compound & space group & functional & result & observed \\
\hline
BaNa$_2$SiO$_4$ & P$\bar{1}$ & r²SCAN & crystallographic density D$_x$ 3.78 g/cm3; formation energy ΔE$_{cp}$ relative to the most competing phases 66 meV per atom; energy of cohesion 5.17 eV atom⁻¹ & - \\
GaTlF$_6$ & R$\bar{3}$ & r²SCAN & crystallographic density D$_x$ 6.05 g/cm3; formation energy ΔE$_{cp}$ relative to the most competing phases 14 meV per atom; energy of cohesion 3.71 eV atom⁻¹ & - \\
CaPm2Al2O7 & I4/mmm & r²SCAN & crystallographic density D$_x$ 6.09 g/cm3; formation energy ΔE$_{cp}$ relative to the most competing phases 22 meV per atom & - \\
ilmenite nickel(II) titanate & - & r2SCAN+U & crystallographic density D$_x$ 5.07 g/cm3; formation energy ΔE$_{cp}$ relative to the most competing phases -8 meV per atom & density 5 g/cm³ (hexagonal, 298 K) \\
ZrBaTeSe$_2$ & Pnma & r2SCAN+D3 & crystallographic density D$_x$ 5.73 g/cm3; formation energy ΔE$_{cp}$ relative to the most competing phases 5 meV per atom & - \\
CuRhBa$_2$As$_2$ & Pmmn & r²SCAN & crystallographic density D$_x$ 6.49 g/cm3; energy of cohesion 4.08 eV atom⁻¹; total density of states (TDOS) at E$_F$ 0.54 per eV per atom & - \\
Be$_2$Ir$_2$Ac & Fddd & PBE & crystallographic density D$_x$ 11.87 g/cm3; energy of cohesion 5.74 eV atom⁻¹; total density of states (TDOS) at E$_F$ 0.38 per eV per atom & - \\
Pa2USn & I4/mcm & r²SCAN & crystallographic density D$_x$ 14.09 g/cm3; formation energy ΔE$_{cp}$ relative to the most competing phases 29 meV per atom; energy of cohesion 5.53 eV atom⁻¹; total density of states (TDOS) at E$_F$ 1.40 per eV per atom & - \\
U2O2Se & P-3m1 & r²SCAN & crystallographic density D$_x$ 10.35 g/cm3; formation energy ΔE$_{cp}$ relative to the most competing phases -90 meV per atom; energy of cohesion 6.71 eV atom⁻¹; total density of states (TDOS) at E$_F$ 0.04 per eV per atom & - \\
CsFeO2 & Cc & PBE+U & crystallographic density D$_x$ 4.81 g/cm3 & - \\
CaZr(BO3)2 & R-3 & PBE & crystallographic density D$_x$ 3.55 g/cm3; formation energy ΔE$_{cp}$ relative to the most competing phases 3 meV per atom; energy of cohesion 6.86 eV atom⁻¹ & - \\
Ho2Au & I4/mmm & r²SCAN & crystallographic density D$_x$ 11.34 g/cm3; formation energy ΔE$_{cp}$ relative to the most competing phases 120 meV per atom; total density of states (TDOS) at E$_F$ 0.64 per eV per atom & - \\